{"formula": "monoclinic Ca3Sr7Ba2", "sg": "P2/m", "xc": "r2SCAN", "formation energy [eV/atom]": 0.04}